HSE run on PmN in Fm-3m (remark: 4f levels left out) finished: calculated VBM–CBM gap = 0.61 eV
r²SCAN+D4 run on PRa2 (01-12) in P-3m1 finished: surface energy γ = 0.31 J m⁻²
r²SCANh run on lead-tin yellow type I (Pb2SnO4) in P42/mbc finished: E_f = -1.52 eV atom⁻¹
r²SCAN run on CHf4N in P-3m1 finished: E_f = -1.03 eV atom⁻¹
r²SCAN+rVV10 run on LiPtZn2 (100) in F-43m finished: surface energy γ = 1.35 J m⁻²
r²SCAN+D4 run on Ga13Sb12Se13 in P3 finished: volume per atom = 29.9 Å³/atom
HSE run on BaN2Ti in P4/nmm finished: calculated E_g^dir = 1.97 eV, calculated E_g^SOC = 1.71 eV
r²SCAN run on SnTi3 in Fm-3m finished: calculated VBM–CBM gap = 0.00 eV
r²SCAN run on Ca2Sn5Te8 in P4/mmm finished: E_f = -0.61 eV atom⁻¹
r²SCAN run on Ti2Be2C3 in R-3m finished: crystal density = 4.08 g/cc, decomposition energy ΔE_d (compound minus competing phases) = 9 meV per atom, cohesive energy of the solid = 6.36 eV atom⁻¹, electronic density of states at the Fermi level N(E_F) = 0.11 per eV per atom
r²SCAN+U run on AlLiO8V4 in I-4 finished: crystal density = 4.29 g/cc, decomposition energy ΔE_d (compound minus competing phases) = 13 meV per atom
derived from HSE06, and from the study of doping limits (r²SCAN, against HSE06's band edges) run on Al2C7OSi6 in Pmc21 finished: energy difference between the n-type and p-type doping limits = 1.68 eV